Simulation summary

amorphous In-Ga-Zn-O (In:Ga:Zn = 1:4:1), O atom (neighbours Ga at 1.80 Å (which has 4 O), Zn at 1.89 Å (4 O), In at 2.19 Å (6 O); 3.69 Å from the defect) at interstitial H (charge -1; as H on metal; nearest metals Zn at 1.7 Å, In at 1.8 Å, Ga at 2.8 Å, Ga at 2.9 Å and Ga at 3.4 Å) by r2SCAN ΔSCF (remark: not checked against measurements; a learned potential made the glass; usually not the lowest form at this charge; without the cell's charged background, about 0.2 eV higher per unit of positive charge) => core-level O 1s binding-energy shift (relative to its element's mean in the defect-free film) -0.66 eV
ZnO, Li_Zn–In_Zn center, charge 0, atom: O with 2 Zn at 1.96 Å, 1 Li at 2.00 Å and 1 In at 2.02 Å, 2.0 Å from the defect by HSE06 ΔSCF on r2SCAN geometries (remark: such values missed their lab check) => core-level O 1s binding-energy shift (relative to the perfect crystal) -0.05 eV
gallium zinc oxide (amorphous, 1 Ga per 1 Zn), O atom (neighbours Ga at 1.85 Å (which has 4 O), Ga at 2.00 Å (6 O), Zn at 2.04 Å (4 O), Zn at 2.18 Å (3 O); 2.87 Å from the defect) at an O vacancy (charge 0; the missing O was bonded to 1 Ga and 2 Zn; nearest metals Zn at 1.4 Å, Ga at 1.7 Å, Zn at 1.9 Å, Ga at 3.1 Å and Ga at 3.4 Å) by LAK ΔSCF on r2SCAN geometries (remark: not checked against measurements; a learned potential made the glass) => core-level O 1s binding-energy shift (relative to its element's mean in the defect-free film) 0.13 eV
SiO2 on Si(111) (model 2), O atom (bonded to 3 Si at 1.75 to 1.89 Å; 1.8 Å from the defect's centre; 1.4 Å into the amorphous SiO2 from the interface) at a Si dangling bond (backed by three O) (charge +1; 1.0 Å into the amorphous SiO2 from the interface) in a stack by r2SCAN ΔSCF on HSE06 geometries (remark: atoms' shifts narrowly missed their lab check; one small model of the interface) => core-level O 1s binding-energy shift (relative to the same atom without the defect) 2.37 eV
indium gallium oxide (amorphous, 1 In per 5 Ga), O atom (of a hydroxyl; neighbours Ga at 1.91 Å (which has 4 O), Ga at 1.95 Å (5 O); H at 0.992 Å; 0.99 Å from the defect) at interstitial H (charge +1; as a hydroxyl; nearest metals Ga at 2.3 Å, Ga at 2.5 Å, Ga at 2.6 Å, Ga at 2.7 Å and Ga at 2.9 Å) by HSE06 ΔSCF on r2SCAN geometries (remark: a learned potential made the glass; without the cell's charged background, about 0.2 eV higher per unit of positive charge) => core-level O 1s binding-energy shift (relative to its element's mean in the defect-free film) 1.60 eV
β-Si3N4(0001) with 6.0 NH2 and 6.0 NH per nm², O atom (in C2CoNO3; bonded to N) of the adsorbed product of the step Co(CO)3(NO) → Co(CO)2(NO)* + CO, coverage 0.67 per nm² by PBEsol ΔSCF on r2SCAN+rVV10 geometries (remark: not checked against measurements; the product may have lower forms; less sure, as electrons probably drifted into a level that the hole pulls down) => core-level O 1s binding-energy shift (relative to O bonded to N in gaseous Co(CO)3(NO)) -3.22 eV
hydroxyl-terminated hexagonal La₂O₃(0001) with a surface OH density of 10.0 nm⁻², O atom (bonded to H and C, and to La of the surface; donating an H bond to O) of intact adsorbed acetylacetone (enol), surface coverage 0.83 nm⁻² by PBEsol ΔSCF on r2SCAN+rVV10 geometries (remark: not checked against measurements; one of several forms of this termination; the surface is metastable, as it has a lower form; at best metastable, as a reacted form is lower; a bond of the surface opens; a little less sure, as it converged slowly) => core-level O 1s binding-energy shift (relative to O bonded to H and C in gaseous Hacac) -3.07 eV
bare bixbyite In2O3(111), O atom (in HO2; bonded to H and O, and to In of the surface) of reacted H2O2 (split into HO2 (on In) and H (on O)), coverage 0.56 per nm² by HSE06 ΔSCF on r2SCAN+rVV10 geometries (remark: not checked against measurements; other products may be lower; less sure, as electrons probably drifted into a level that the hole pulls down) => core-level O 1s binding-energy shift (relative to O bonded to H and O in gaseous H2O2) -1.62 eV
amorphous Al₂O₃ on (2̄01) β-Ga₂O₃, O atom (bonded to 2 Al at 1.78 to 1.83 Å and 1 Ga at 2.17 Å; 2.5 Å from the defect's centre; 0.9 Å into the amorphous Al2O3 from the interface) at an O vacancy (charge 0; 1.0 Å into the amorphous Al2O3 from the interface) in a stack by r2SCAN ΔSCF on HSE06 geometries (remark: atoms' shifts narrowly missed their lab check; one small model of the interface; the glass has partly ordered; includes this model's interface dipole) => core-level O 1s binding-energy shift (relative to the mean line inside the β-Ga2O3 without the defect) -0.32 eV
indium zinc oxide (amorphous, 2 In per 1 Zn), O atom (neighbours Zn at 2.01 Å (which has 3 O), Zn at 2.02 Å (4 O), In at 2.24 Å (5 O), In at 2.28 Å (6 O); 2.65 Å from the defect) at an O vacancy with one H 2.7 Å away (charge -1; as H on metal; the missing O was bonded to 3 In and 1 Zn; the metals nearest to the vacant site are In at 1.5 Å, In at 2.1 Å, Zn at 2.2 Å, In at 2.4 Å and In at 3.7 Å) by LAK ΔSCF on r2SCAN geometries (remark: not checked against measurements; a learned potential made the glass; it may ionize in a larger cell; metals trap two of the electrons, and in HSE06 such forms are almost never as stable as charge +1; without the cell's charged background, about 0.2 eV higher per unit of positive charge) => core-level O 1s binding-energy shift (relative to its element's mean in the defect-free film) -0.19 eV
(101) face of alpha-cristobalite SiO₂ carrying 4.9 hydroxyls per square nanometre as single silanols, O atom (in C4H11O2Si; bonded to C and Si; accepting an H bond from O; one of 2 alike) of the adsorbed product of the step O-Si(OEt)3* → O-SiH(OEt)2* + MeCH=O (earlier: Si(OEt)4 binds at O-H and loses OEt as EtOH), surface coverage 0.61 nm⁻² by r2SCAN ΔSCF on r2SCAN+rVV10 geometries (remark: not checked against measurements; the product may have lower forms) => core-level O 1s binding-energy shift (relative to O bonded to C and Si in gaseous Si(OEt)4) 0.72 eV, initial-state part of the O 1s shift (relative to O bonded to C and Si in gaseous Si(OEt)4) 1.41 eV, final-state (screening) part of the O 1s shift (relative to O bonded to C and Si in gaseous Si(OEt)4) -0.69 eV
amorphous In-Ga-Zn oxide (In:Ga:Zn = 5:1:6), O atom (of a hydroxyl; neighbours In at 2.12 Å (which has 5 O), In at 2.14 Å (5 O), In at 2.63 Å (6 O); H at 0.991 Å; 0.99 Å from the defect) at interstitial H (charge +1; as a hydroxyl; nearest metals Ga at 2.6 Å, In at 2.7 Å, In at 2.8 Å, In at 2.9 Å and Zn at 3.3 Å) by LAK ΔSCF on r2SCAN geometries (remark: a learned potential made the glass; without the cell's charged background, about 0.2 eV higher per unit of positive charge) => core-level O 1s binding-energy shift (relative to its element's mean in the defect-free film) 1.97 eV
amorphous In-Ga-Zn-O (In:Ga:Zn = 2:3:1), O atom (of a hydroxyl; neighbours Ga at 1.83 Å (which has 4 O), In at 2.15 Å (6 O); H at 1.043 Å; 1.04 Å from the defect) at interstitial H (charge -1; as a hydroxyl; nearest metals Ga at 2.4 Å, Ga at 2.5 Å, In at 2.6 Å, Ga at 2.8 Å and In at 3.2 Å) by r2SCAN ΔSCF (remark: a learned potential made the glass; the structure isn't a minimum in HSE06; metals trap two of the electrons, and in HSE06 such forms are almost never as stable as charge +1; without the cell's charged background, about 0.2 eV higher per unit of positive charge) => core-level O 1s binding-energy shift (relative to its element's mean in the defect-free film) 0.71 eV
amorphous In-Ga-Zn-O (In:Ga:Zn = 3:2:1), O atom (neighbours Ga at 1.88 Å (which has 4 O), Ga at 1.88 Å (4 O), Ga at 2.05 Å (5 O)), melt-quench model no. 3, without defects by LAK ΔSCF on r2SCAN geometries (remark: not checked against measurements; a learned potential made the glass) => core-level O 1s binding-energy shift (relative to its element's mean in the defect-free film) 0.41 eV
4H-SiC(0001)/Al₂O₃ interface structure, O atom (bonded to 1 C at 1.45 Å and 1 Al at 1.76 Å with an angle of 138°; 2.4 Å from the defect's centre; 0.6 Å into the amorphous Al2O3 from the interface at the C face (000-1) of 4H-SiC) at an O vacancy (charge 0; 1.8 Å into the amorphous Al2O3 from the interface at the C face (000-1) of 4H-SiC) in a stack by PBEsol ΔSCF on HSE06 geometries (remark: atoms' shifts narrowly missed their lab check; one small model of the interface) => core-level O 1s binding-energy shift (relative to the same atom without the defect) 0.21 eV, initial-state part of the O 1s shift (relative to the same atom without the defect) 0.36 eV, final-state (screening) part of the O 1s shift (relative to the same atom without the defect) -0.15 eV
hydroxylated monoclinic HfO₂ (001) facet with 7.6 μ-OH groups per nm², O atom (in C5HF6O2; bonded to C, and to Hf of the surface) of reacted hexafluoroacetylacetone (enol) (split into C5HF6O2 (on Hf) and H (on O)), surface coverage 0.95 nm⁻² by HSE06 ΔSCF on r2SCAN+rVV10 geometries (remark: not checked against measurements; other products may be lower) => core-level O 1s binding-energy shift (relative to O bonded to C in gaseous Hhfac) -1.94 eV
indium gallium oxide (amorphous, 2 In per 1 Ga), O atom (neighbours Ga at 1.95 Å (which has 5 O), In at 2.11 Å (6 O), In at 2.22 Å (6 O), In at 2.26 Å (6 O); 2.74 Å from the defect) at interstitial H (charge -1; as H on metal; nearest metals In at 1.9 Å, In at 1.9 Å, Ga at 2.6 Å, In at 3.2 Å and Ga at 3.3 Å) by r2SCAN ΔSCF (remark: not checked against measurements; a learned potential made the glass; usually not the lowest form at this charge; includes a lasting rearrangement of the glass; without the cell's charged background, about 0.2 eV higher per unit of positive charge) => core-level O 1s binding-energy shift (relative to its element's mean in the defect-free film) -0.65 eV
MgO, Hg_Mg defect, charge 0, atom: O with 5 Mg at 1.98 to 2.13 Å and 1 Hg at 2.28 Å, 2.3 Å from the defect by r2SCAN ΔSCF (remark: such values missed their lab check) => core-level O 1s binding-energy shift (relative to the perfect crystal) -0.29 eV, initial-state part of the O 1s shift (relative to the perfect crystal) 0.17 eV, final-state (screening) part of the O 1s shift (relative to the perfect crystal) -0.46 eV
amorphous HfO2 on amorphous In2O3, O atom (bonded to 3 In at 2.04 to 2.30 Å; 3.7 Å from the defect's centre; 4.1 Å into the amorphous In2O3 from the interface) at an O vacancy with 2 N in place of 2 O beside it (charge +3; spin moment 1 μB; 1.0 Å into the amorphous In2O3 from the interface) in a stack by r2SCAN ΔSCF on HSE06 geometries (remark: atoms' shifts narrowly missed their lab check; one small model of the interface; the mean of any spin-split line; includes a wider rearrangement of the stack; an unsure alignment; atoms move off their sites; the defect has rebonded away from its first site) => core-level O 1s binding-energy shift (relative to the same atom without the defect) 0.31 eV
(001)-oriented monoclinic HfO₂ on amorphous SiO₂, O atom (bonded to 2 Si at 1.60 to 1.61 Å with an angle of 138°; 5.3 Å from the defect's centre; 4.5 Å into the amorphous SiO2 from the interface) at an O vacancy (charge 0; 2.0 Å into the amorphous SiO2 from the interface) in a stack by PBEsol ΔSCF on HSE06 geometries (remark: atoms' shifts narrowly missed their lab check; one small model of the interface) => core-level O 1s binding-energy shift (relative to the same atom without the defect) -0.12 eV, initial-state part of the O 1s shift (relative to the same atom without the defect) -0.11 eV, final-state (screening) part of the O 1s shift (relative to the same atom without the defect) -0.01 eV
C-type Y₂O₃, Hᵢ–Ge_Y center, charge +2, on the Y site with 6 O at 2.25 to 2.33 Å, atom: O with 1 H at 0.99 Å, 3 Y at 2.28 to 2.33 Å and 1 O at 2.61 Å, 1.0 Å from the defect by HSE06 ΔSCF on r2SCAN geometries (remark: such values missed their lab check) => core-level O 1s binding-energy shift (relative to the perfect crystal) 2.65 eV
(0001) Al₀.₂₅Ga₀.₇₅N capped with Al₂O₃, O atom (bonded to 2 Al at 1.70 to 1.72 Å with an angle of 119°; 2.4 Å from the defect's centre; 5.2 Å into the amorphous Al2O3 from the interface at the Ga face (0001) of Al0.25Ga0.75N) at interstitial H (charge -1; 3.4 Å into the amorphous Al2O3 from the interface at the Ga face (0001) of Al0.25Ga0.75N) in a stack by HSE06 ΔSCF (remark: atoms' shifts narrowly missed their lab check; one small model of the interface; the glass has partly ordered) => core-level O 1s binding-energy shift (relative to the mean line inside the amorphous Al2O3 without the defect) -1.71 eV
amorphous In-Ga-Zn-O (In:Ga:Zn = 1:1:2), O atom (neighbours Zn at 1.92 Å (which has 4 O), In at 2.16 Å (5 O), Zn at 2.29 Å (5 O), In at 2.30 Å (6 O); 3.09 Å from the defect) at an O vacancy holding one H (charge +1; as H on metal; the missing O was bonded to 1 In, 1 Ga and 2 Zn; nearest metals Ga at 1.8 Å, Zn at 2.2 Å, In at 2.5 Å, Zn at 2.9 Å and Ga at 3.2 Å) by HSE06 ΔSCF on r2SCAN geometries (remark: not checked against measurements; a learned potential made the glass; without the cell's charged background, about 0.2 eV higher per unit of positive charge) => core-level O 1s binding-energy shift (relative to its element's mean in the defect-free film) -0.50 eV
Hf₀.₅Zr₀.₅O₂ on SiO₂/Si(001), O atom (bonded to 1 H at 0.97 Å, 1 Si at 1.69 Å and 1 Zr at 2.21 Å; bonded to the added H; 0.6 Å into the amorphous SiO2 from the SiO2/Hf0.5Zr0.5O2 interface nearest the channel's lower face) at interstitial H (charge +1; 1.2 Å into the amorphous SiO2 from the SiO2/Hf0.5Zr0.5O2 interface nearest the channel's lower face) in a stack by HSE06 ΔSCF (remark: atoms' shifts narrowly missed their lab check; one small model of the interface) => core-level O 1s binding-energy shift (relative to the same atom without the defect) 3.40 eV